At the r²SCAN+rVV10 with HSE06 band edges level, Si on Ga's site in InGaAs2 [I-42d] (in the growth that favours it most) (remark: further charges may be stable) shows a ΔEf(q = +1) with the Fermi energy at the VBM of -0.37 eV and a ΔEf(q = 0) with the Fermi energy at the VBM of 0.48 eV. According to r²SCAN+rVV10, KCaBr3(100) [Pnma] (terminated by 2 Br, with K beneath) has a surface energy per unit area of 0.36 J m-2.